[hybrid DFT (HSE06)] Zn(SeCN)2 (Fdd2): calculated least direct gap = 4.89 eV